{"compound": "tetragonal In4AuPtSc6", "space_group": "I4/mmm", "method": "HSE06", "density of states within about 0.4 eV of the Fermi level [states/eV per atom]": 0.470}
{"compound": "CaIn4Bi2", "space_group": "C2/m", "method": "HSE12", "density of states within about 0.4 eV of the Fermi level [states/eV per atom]": 0.408}
{"compound": "hexagonal FeS", "space_group": "P6_3/mmc", "method": "optPBE-vdW", "density of states within about 0.4 eV of the Fermi level [states/eV per atom]": 1.183}
{"compound": "monoclinic La6Te4SO", "space_group": "C2/m", "system": "external pressure of 4 GPa", "method": "PBEsol", "density of states within about 0.4 eV of the Fermi level [states/eV per atom]": 0.550}